DFT results

1. 4H-carborundum, input structure in space group P63mc: DFT (PBE) (remark: doubtful: it includes the strain energy of another functional's geometry) energy per atom referenced to the R3m structure -0.04 meV atom⁻¹